Calculated properties

hydroxylated α-cristobalite SiO2(101) (single silanols, 4.9 OH/nm²), band of the antisymmetric Hf-Cl stretch of Cl bonded to Hf (one mode per cell) at the reacting site after the step Ta-O-H* + HfCl4 → Ta-O-HfCl3* + HCl (earlier: TaCl5 binds at O-H and loses Cl as HCl, then H2O replaces the grafted group's Cl with OH, releasing HCl (four times)), 1.6 nm² cell; DFT (PBEsol) (remark: such values missed their lab check in r2SCAN+rVV10; the product may have lower forms; less sure, as it couples to atoms that were held); ω_harm 321 cm^-1
m-HfO2(-111) bearing 2.3 nm⁻² terminal and 2.3 nm⁻² bridging OH, then with F substituted for OH at 3.1 nm⁻², recoil ejection of HfF2 from the surface, kick along the outward normal to the group HfF2 as a whole with ligands that it shared with its neighbours, which has 5 Hf-O and 1 F-Hf bonds to the surface and whose Hf lies 1.85 Å below the highest atom, 1.31 nm² cell at 0 K; r²SCAN molecular dynamics (remark: not checked against measurements; may be off, as the trajectory didn't conserve energy well); estimated outward kinetic energy of the ejected HfF2O after a recoil of 17.37 eV 0.30 eV